First-principles data

Q: What does MACE-MPA-0 (machine-learned potential) give for the (0001) surface of Fe2Co2Al (R-3m) (12.3 Å film)?
A: The surface energy is 2.63 J/m2.

Q: What does N12-SX give for the (11-20) face of FrPbCO3F (P-6m2, hexagonal) (slab thickness = 13.5 Å) (remark: doubtful: the cells may differ in a second way, such as a distortion that only some of them made, so their differences needn't come from the stated change)?
A: The calculated band gap is 4.87 eV.

Task: estimate the PET-OMat-S (machine-learned potential) result for Br substituting for S in MgCd2HgS4 (I-42m) (1 in 16).
Answer: substitution energy -0.09 eV

Task: estimate the DFT (r2SCAN) result for a neutral N interstitial in Ca2Au3InAl4 (P-4m2) (30-atom cell, from the pure elements).
Answer: formation energy -0.44 eV

Task: estimate the MGGAC result for the neutral yttrium vacancy (V_Y) in SrYPt2P2 (P-3m1, trigonal) (24 atoms per supercell).
Answer: density of states within about 0.4 eV of the Fermi level 0.464 states/eV per atom

Task: estimate the hybrid DFT (HSE06) result for cadmium substituting for germanium (Cd_Ge) in kesterite-type Cu2ZnGeS4 (sublattice concentration 1/4) (remark: doubtful: it includes the strain energy of another functional's geometry).
Answer: substitution energy 1.68 eV

Task: estimate the DFT (r2SCAN) result for Al substituting for Sn in LaPtSn (P31m) (1 in 9).
Answer: lattice constant a 7.659 Å, lattice constant c 4.189 Å, mean distance from the doped site to its 12 nearest neighbours 3.153 Å and change in volume per atom -0.987 %

Task: estimate the DFT-PBEsol result for LiNiSO4F (P-1).
Answer: largest spin moment on one atom 1.611 μB

Q: What does hybrid DFT (HSE06) give for ilmenite CoMnO3?
A: The calculated widest gap near the Fermi level is 2.209 eV, the calculated gap between filled and empty levels is 2.209 eV and the largest spin moment on one atom is 2.716 μB.

Task: estimate the DFT (r2SCAN) result for Os substituting for Fe in FePd5Sb (P4/mmm) (1 in 4) (remark: doubtful: it includes the strain energy of another functional's geometry).
Answer: substitution energy 2.21 eV

Q: What does HSE03 give for the (101) surface of Cs2SCl4Br2 (I4/mmm) (11.9 Å film)?
A: The electron affinity is 3.69 eV.

Q: What does DFT (r2SCAN) give for Ta substituting for Hf in HfFeZn4 (F-43m) (1 in 4)?
A: The lattice constant a is 7.012 Å and the mean distance from the doped site to its 16 nearest neighbours is 2.904 Å.